Computed values

Formula, Space group, Functional, Remark, Intrinsic Seebeck coefficient along the a axis at 300 K [uV/K], Intrinsic Seebeck coefficient along the a axis at 600 K [uV/K], Intrinsic Seebeck coefficient along the a axis at 900 K [uV/K], Seebeck coefficient along c at zero doping and T = 300 K [uV/K], Seebeck coefficient along c at zero doping and T = 600 K [uV/K], Seebeck coefficient along c at zero doping and T = 900 K [uV/K]
AgCuHgSnTe4, I-4, r²SCAN with spin–orbit coupling, "The undoped crystal's own electrons and holes change the coefficient by 10 μV/K or more up to 10²⁰ per cm³ at 300 K, up to 10²⁰ at 600 K and up to 10²⁰ at 900 K, and the second set's often at heavier doping and lower temperature too. Those values, of which some even have their sign reversed, hang on the overlap, and on giving electrons and holes the same relaxation time. r2SCAN can close a real gap. HSE06 gives these bands a gap of 0.11 eV", -16, -33, -40, -1, -12, -14